Simulation summary

Within DFT (PBEsol), polar o-Hf0.5Zr0.5O2 with 3.12% of the cations replaced by Mg and 1.56% of the O sites left vacant as compensation ((001)-oriented film at +3% epitaxial strain, biaxial, one Zr16Hf15MgO63 special quasirandom structure, uniform switching through the Pbcm phase, oxygen ions passing through the cation planes) (remark: the same calculation in r2SCAN+rVV10 missed its lab check; real films switch at far lower fields) is found to have an intrinsic coercive field from the path's steepest slope (forward) of 15.2 MV/cm and an intrinsic coercive field from the path's steepest slope (backward) of 15.3 MV/cm.

The etch step H(g) → H (on its neighbour Si), with the surface's Si-Si parted (the first reaction of H• near the Si-Si back bond of (*GeCl)(*Si)2SiCl) on Si0.5Ge0.5(100)(2×1) with one Cl per dimer atom (near the site: one Si atom starts bonded to Si at 2.36, Si at 2.36, Si at 2.39, Ge at 2.41 Å, 1.22 nm² cell) was studied in transition-state theory on rev-vdW-DF2//r²SCAN+rVV10 (remark: r2SCAN+rVV10 missed its lab check on barriers; another bond may react more easily; one random arrangement of the alloy; semilocal DFT tends to lower or remove radicals' barriers; the saddle may be that of another motion), where its log10 of the rate of crossing the barrier in s⁻¹ (from the gas at 1 Torr, per free site, 25 °C) equals 5.7, its log10 of the rate of crossing the barrier in s⁻¹ (from the gas at 1 Torr, per free site, 250 °C) equals 5.5 and its log10 of the rate of crossing the barrier in s⁻¹ (from the gas at 1 Torr, per free site, 600 °C) equals 5.5.

Within DFT (PBEsol), Li-Hf codoped zincblende AlN with 4.17% and 8.33% of the cations replaced, respectively (σ = 0, single SQS configuration, Al42Hf4Li2N48) (remark: the same calculation in HSE06 missed its lab check) is found to have a calculated band gap (counting any defect levels) of 1.50 eV.

an O vacancy near the interface between amorphous SiO2 and monolayer MoS2, SiO2 on top (z = 1.8 Å into a-SiO2 (z = 0 at interface 1), bonding neighbors: 2 Si) was studied in HSE06+D3(BJ) (remark: one site in one model; one charge is only metastable; includes a wider rearrangement of the stack; not converged with the cell's size; this method missed its lab check; includes rebonding), where its mass-weighted displacement ΔQ between the charge states (+1/0) equals 18.1 amu^½ Å.

A B atom (bonded to 3 Cl, and to O of the surface) of intact adsorbed BCl3 on bare monoclinic-phase HfO2 (001) substrate (coverage 0.95 × 10¹⁴ cm⁻²) was studied in HSE06 ΔSCF on r²SCAN+rVV10 geometries (remark: not checked against measurements; the surface is metastable, as it has a lower form; at best metastable, as a reacted form is lower; a bond of the surface opens), where its core-level B 1s binding-energy shift (relative to B bonded to 3 Cl in gaseous BCl3) equals -1.32 eV.

Within HSE06 on r²SCAN geometries, an O atom (bonded to 2 Ga and 1 Zn; 3.10 Å from the defect) at an O vacancy holding one H (charge +1; as H on metal; the missing O was bonded to 1 Ga and 2 Zn; nearest metals Ga at 1.7 Å, Zn at 2.0 Å, Zn at 2.2 Å, Zn at 2.9 Å and Zn at 3.8 Å) in amorphous Ga-Zn-O with Ga:Zn = 1:1 (remark: such values missed their lab check; a learned potential made the glass) is found to have a quadrupole coupling C_Q of ¹⁷O of 5.02 MHz.

Within transition-state theory on PBEsol, a single In adatom at a square-microfacet (A-type) step on the Pt(111) surface (remark: the same calculation in r2SCAN+rVV10 missed its lab check on barriers) is found to have a rate per path of hopping on the terrace (25 °C) of 2.5e+10 s⁻¹ and a rate per path of hopping on the terrace (100 °C) of 5.5e+10 s⁻¹.

The band of the Si-O stretch of OH bonded to Si (mixed with the symmetric Si-O stretch of OH bonded to Si; motion of the slab's own bonds; the 3rd highest in wavenumber of 3 such; one mode per cell) at the reacting site after the step O-H* + SiMe3Cl → O-SiMe3* + HCl on a-SiO2 with 4.1 surface OH sites per nm² (1.5 nm² per periodic cell) was studied in rev-vdW-DF2 (remark: not checked against measurements; one small patch, and a learned potential made the glass; the product may have lower forms), where its infrared intensity (per cell, field normal to the surface) equals 7.1 km/mol.